First-principles data

r2SCAN meta-GGA gives orthorhombic V<sub>6</sub>MnCo [Cmmm, No. 65] (at 10 GPa) a longest V–X distance (X = first-shell neighbor) of 2.918 Å and a volume change of -4.049 %.
r2SCAN meta-GGA gives HfTi2VO8 [C222] a longest V–X distance (X = first-shell neighbor) of 1.965 Å.
r2SCAN meta-GGA gives orthorhombic VW<sub>3</sub> [Immm, No. 71] a longest V–X distance (X = first-shell neighbor) of 2.710 Å.
r2SCAN meta-GGA predicts that orthorhombic Nb<sub>2</sub>VNi [Ama2, No. 40] (-1.6% uniaxial strain along [010]) has a longest V–X distance (X = first-shell neighbor) of 3.047 Å and an average strain perpendicular to the loading direction of 0.527 %.
r2SCAN meta-GGA predicts that orthorhombic VPSe [Immm, No. 71] (+2.25% biaxial strain in the (001) plane) has a longest V–X distance (X = first-shell neighbor) of 2.794 Å and an out-of-plane strain normal to (001) of -1.308 %.
DFT (PBEsol) gives V3Se4 [P-1] (+1.5% uniaxial strain along [001]) a longest V–X distance (X = first-shell neighbor) of 2.813 Å and an average strain perpendicular to the loading direction of -0.370 %.
r2SCAN meta-GGA predicts that orthorhombic NbV<sub>2</sub>Si [Ama2, No. 40] has a longest V–X distance (X = first-shell neighbor) of 3.002 Å.
r2SCAN meta-GGA gives V2Cu [Fmmm] a longest V–X distance (X = first-shell neighbor) of 3.170 Å.
DFT (PBEsol) gives monoclinic Sr<sub>3</sub>V<sub>2</sub>O<sub>8</sub> [C2, No. 5] (+1.6% biaxial strain in the (001) plane) a longest V–X distance (X = first-shell neighbor) of 1.723 Å and an out-of-plane strain normal to (001) of -1.011 %.
r2SCAN meta-GGA predicts that orthorhombic V<sub>5</sub>B<sub>6</sub> [Cmmm, No. 65] (+2.4% biaxial strain in the (001) plane) has a longest V–X distance (X = first-shell neighbor) of 2.374 Å and an out-of-plane strain normal to (001) of -1.252 %.
r2SCAN meta-GGA predicts that Magnéli phase V<sub>8</sub>O<sub>15</sub> has a longest V–X distance (X = first-shell neighbor) of 2.150 Å.
r2SCAN meta-GGA gives orthorhombic VHf<sub>2</sub>TaSi<sub>4</sub> [Pmmm, No. 47] (at 6 GPa) a longest V–X distance (X = first-shell neighbor) of 2.508 Å and a volume change of -3.776 %.